DFT results

Within r2SCAN+rVV10, an M-phase (P21/c) HfO2 (-111) film with 6 layers of metal ions and vacuum on both sides (2 H2O adsorbed per face, 2 Al for Hf and 1 O vacancy per 44 Å² cell, dopants in the middle layers) (remark: not checked against measurements) is found to have a ⟨ECoN⟩ of Al of 4.75, an average bond length around aluminum of 1.863 Å, a mean net atomic charge of Al from Bader analysis of 2.50 e, a shortest Al–Al distance of 3.27 Å, a min. V_O–Al spacing of 2.17 Å and an average change in bond vectors far from the dopants of 0.05 Å.